Calculated properties

## amorphous In-Ga-Zn oxide (In:Ga:Zn = 3:2:1), Ga atom (bonded to 5 O; 2.50 Å from the defect) at an O vacancy holding two H (charge +2; as one H on metal and a hydroxyl; the missing O was bonded to 2 In and 1 Zn; nearest metals In at 1.9 Å, Zn at 2.3 Å, In at 2.6 Å, Ga at 2.9 Å and Ga at 3.3 Å)
HSE06 on r2SCAN geometries results
remark: such values missed their lab check; a learned potential made the glass
nuclear quadrupole coupling constant C_Q of ⁷¹Ga: 18.2 MHz

## a-InGaZnO4 cooled at a rate of 3 × 10¹² K/s, Ga atom (bonded to 5 O at 1.85 to 2.22 Å), undefected host, quenched structure no. 3
DFT (r2SCAN) results
remark: such values missed their lab check; a learned potential made the glass
nuclear quadrupole coupling constant C_Q of ⁷¹Ga: -14.8 MHz
electric field gradient asymmetry parameter: 0.54

## amorphous oxide of In and Ga in the atomic ratio 1:1, Ga atom (bonded to 4 O at 1.82 to 1.92 Å), undefected host, quenched structure no. 4
LAK on r2SCAN geometries results
remark: such values missed their lab check; a learned potential made the glass
nuclear quadrupole coupling constant C_Q of ⁷¹Ga: -11.2 MHz

## amorphous indium gallium zinc oxide with an atomic ratio of In:Ga:Zn = 2:2:1, Ga atom (bonded to 4 O; 2.48 Å from the defect) at interstitial H (charge +1; as a hydroxyl; nearest metals Ga at 2.3 Å, Ga at 2.5 Å, Zn at 2.6 Å, In at 2.7 Å and Zn at 3.2 Å)
LAK on r2SCAN geometries results
remark: such values missed their lab check; a learned potential made the glass
nuclear quadrupole coupling constant C_Q of ⁷¹Ga: -20.1 MHz

## amorphous indium gallium zinc oxide with an atomic ratio of In:Ga:Zn = 1:2:1, Ga atom (bonded to 4 O; 3.84 Å from the defect) at interstitial H (charge -1; as H on metal; nearest metals Zn at 1.6 Å, In at 1.9 Å, Ga at 2.8 Å, In at 2.9 Å and In at 2.9 Å)
LAK on r2SCAN geometries results
remark: such values missed their lab check; a learned potential made the glass; usually not the lowest form at this charge
nuclear quadrupole coupling constant C_Q of ⁷¹Ga: 18.3 MHz

## amorphous In-Ga-Zn oxide (In:Ga:Zn = 1:1:2), Ga atom (bonded to 4 O at 1.81 to 1.89 Å) (the higher in coupling of 2 such), defect-free, quenched sample 2
HSE06 on r2SCAN geometries results
remark: such values missed their lab check; a learned potential made the glass
nuclear quadrupole coupling constant C_Q of ⁷¹Ga: -12.0 MHz

## amorphous Ga2O3, Ga atom (bonded to 4 O at 1.80 to 1.84 Å), defect-free, quenched sample 4
r2SCAN with semicore states results
remark: such values missed their lab check; a learned potential made the glass
nuclear quadrupole coupling constant C_Q of ⁷¹Ga: 14.9 MHz

## amorphous indium gallium zinc oxide with an atomic ratio of In:Ga:Zn = 1:3:2, Ga atom (bonded to 4 O; 3.01 Å from the defect) at interstitial H (charge -1; as a hydroxyl; nearest metals Zn at 2.2 Å, Ga at 2.5 Å, Ga at 2.7 Å, In at 2.8 Å and Ga at 3.0 Å)
HSE06 on r2SCAN geometries results
remark: such values missed their lab check; a learned potential made the glass; it may ionize in a larger cell; metals trap two of the electrons, and in HSE06 such forms are almost never as stable as charge +1; includes a lasting rearrangement of the glass
nuclear quadrupole coupling constant C_Q of ⁷¹Ga: -18.6 MHz

## amorphous indium gallium zinc oxide with an atomic ratio of In:Ga:Zn = 4:2:3, Ga atom (bonded to 4 O and 1 H; to 4 O without the defect; 1.97 Å from the defect) at interstitial H (charge -1; as H on metal; nearest metals In at 1.9 Å, Ga at 2.0 Å, Ga at 2.1 Å, Ga at 2.8 Å and Zn at 3.4 Å)
HSE06 on r2SCAN geometries results
remark: such values missed their lab check; a learned potential made the glass; usually not the lowest form at this charge
nuclear quadrupole coupling constant C_Q of ⁷¹Ga: -18.1 MHz

## amorphous Ga-Zn oxide (Ga:Zn = 5:1), Ga atom (bonded to 4 O; 2.33 Å from the defect) at interstitial H (charge -1; as a hydroxyl; nearest metals Ga at 2.3 Å, Zn at 2.8 Å, Ga at 3.0 Å, Ga at 3.1 Å and Ga at 3.1 Å)
LAK on r2SCAN geometries results
remark: such values missed their lab check; a learned potential made the glass; metals trap two of the electrons, and in HSE06 such forms are almost never as stable as charge +1
nuclear quadrupole coupling constant C_Q of ⁷¹Ga: 17.0 MHz

## amorphous indium gallium zinc oxide with an atomic ratio of In:Ga:Zn = 1:3:6, Ga atom (bonded to 4 O; 3.20 Å from the defect) at an O vacancy (charge 0; the missing O was bonded to 1 In, 2 Ga and 1 Zn; nearest metals Ga at 1.7 Å, Ga at 1.7 Å, Zn at 1.8 Å, In at 2.7 Å and Ga at 3.2 Å)
DFT (r2SCAN) results
remark: such values missed their lab check; a learned potential made the glass
nuclear quadrupole coupling constant C_Q of ⁷¹Ga: 8.4 MHz
electric field gradient asymmetry parameter: 0.76

## amorphous oxide of Ga and Zn in the atomic ratio 2:1, Ga atom (bonded to 4 O; 3.81 Å from the defect) at an O vacancy (charge 0; the missing O was bonded to 3 Ga; nearest metals Ga at 1.4 Å, Ga at 1.6 Å, Ga at 2.3 Å, Zn at 3.2 Å and Ga at 3.3 Å)
LAK on r2SCAN geometries results
remark: such values missed their lab check; a learned potential made the glass
nuclear quadrupole coupling constant C_Q of ⁷¹Ga: -12.4 MHz

## amorphous indium gallium zinc oxide with an atomic ratio of In:Ga:Zn = 2:1:1, Ga atom (bonded to 5 O; 3.90 Å from the defect) at an O vacancy (charge 0; the missing O was bonded to 4 In; nearest metals In at 1.7 Å, In at 1.9 Å, In at 2.4 Å, In at 2.7 Å and In at 3.6 Å)
HSE06 on r2SCAN geometries results
remark: such values missed their lab check; a learned potential made the glass
nuclear quadrupole coupling constant C_Q of ⁷¹Ga: 9.6 MHz

## amorphous indium gallium zinc oxide with an atomic ratio of In:Ga:Zn = 1:4:1, Ga atom (bonded to 4 O; 3.90 Å from the defect) (the higher in coupling of 2 such) at an O vacancy holding one H (charge -1; as H on metal; the missing O was bonded to 3 Ga; nearest metals Ga at 1.5 Å, Ga at 1.6 Å, Ga at 2.1 Å, Ga at 2.7 Å and Ga at 3.4 Å)
HSE06 on r2SCAN geometries results
remark: such values missed their lab check; a learned potential made the glass; metals trap two of the electrons, and in HSE06 such forms are almost never as stable as charge +1
nuclear quadrupole coupling constant C_Q of ⁷¹Ga: 23.6 MHz

## amorphous indium gallium zinc oxide with an atomic ratio of In:Ga:Zn = 1:1:4, Ga atom (neighbours O at 1.84, 1.84 and 1.84 Å; H at 1.65 Å; nearest metal Zn at 3.09 Å; 1.65 Å from the defect) at an O vacancy holding one H (charge -1; as H on metal; the missing O was bonded to 2 Ga and 1 Zn; nearest metals Ga at 1.8 Å, Zn at 1.9 Å, Ga at 2.7 Å, Ga at 3.1 Å and Ga at 3.4 Å)
LAK on r2SCAN geometries results
remark: such values missed their lab check; a learned potential made the glass; it may ionize in a larger cell; metals trap two of the electrons, and in HSE06 such forms are almost never as stable as charge +1
nuclear quadrupole coupling constant C_Q of ⁷¹Ga: 13.1 MHz
electric field gradient asymmetry parameter: 0.84

## amorphous oxide of In and Ga in the atomic ratio 1:5, Ga atom (bonded to 4 O; to 5 O without the defect; 3.90 Å from the defect) at interstitial H (charge +1; as a hydroxyl; nearest metals In at 2.4 Å, Ga at 2.5 Å, In at 2.6 Å, Ga at 3.0 Å and Ga at 3.4 Å)
DFT (r2SCAN) results
remark: such values missed their lab check; a learned potential made the glass
nuclear quadrupole coupling constant C_Q of ⁷¹Ga: 16.0 MHz
electric field gradient asymmetry parameter: 0.88